Computed values

compound & space group & functional & result \\
\hline
BaZn9Al4 & I4/mcm & DFT (r2SCAN) & plasma frequency 4.51 eV; vF,rms 7.36 ×10⁵ m/s; ρλ 19.2 ×10⁻¹⁶ Ω m²; minimum plasma frequency 4.30 eV; ħω_p (max) 4.62 eV; ρ0λ along the best axis 18.3 ×10⁻¹⁶ Ω m² \\
Rb2SiH4 & P2_1/m, No. 11 & DFT (r2SCAN) & nearest-neighbour Si–H distance 1.53 Å; nearest-neighbour Rb–H distance 2.91 Å \\
Mo4TaSe10 & P1, No. 1 & r2SCAN+rVV10 & 5d-projected local density of states at the Fermi level per eV per tantalum atom 0.65; 4d-projected local density of states at the Fermi level per eV per molybdenum atom 0.67; 4p-projected local density of states at the Fermi level per eV per selenium atom 0.12 \\
Mn2TmGe2 & I4/mmm, No. 139 & DFT (r2SCAN) & shear modulus 47.9 GPa; modulus of elasticity in tension 121 GPa; Poisson ratio (ν) 0.27; theoretical density 7.99 g/cm³; B 87.1 GPa; universal elastic anisotropy (AU) 0.02 \\
Au7Ba2Ge & P-4m2, No. 115 & DFT (r2SCAN) & plasma frequency 3.69 eV; vF,rms 7.01 ×10⁵ m/s; ρλ 26.3 ×10⁻¹⁶ Ω m²; minimum plasma frequency 2.08 eV; ħω_p (max) 4.27 eV; ρ0λ along the best axis 19.7 ×10⁻¹⁶ Ω m² \\
NbCrO4 & C2/m, No. 12 & r2SCAN+U shifted to the HSE06 gap & direct absorption edge (α = 1 μm⁻¹) 3.94 eV; theoretical blueshift of the absorption onset from the bandgap 0.27 eV; direct absorption edge (α = 10 μm⁻¹) 4.12 eV; direct optical absorption coefficient α at λ = 589 nm 0.00 per μm; theoretical maximum power conversion efficiency of a 0.5 μm thick solar cell from direct absorption 0.2 % \\
PoCl & C2/m & hybrid DFT (HSE06) & theoretical smallest direct band-gap energy Eg,dir 1.02 eV; theoretical energy gap including spin-orbit interaction 0.79 eV; theoretical smallest direct gap including spin–orbit coupling (SOC) 0.79 eV \\
HfZrSn4 & Amm2 & DFT (r2SCAN) & shear modulus 49.1 GPa; modulus of elasticity in tension 125 GPa; Poisson ratio (ν) 0.27; theoretical density 8.99 g/cm³; B 88.7 GPa; universal elastic anisotropy (AU) 0.38 \\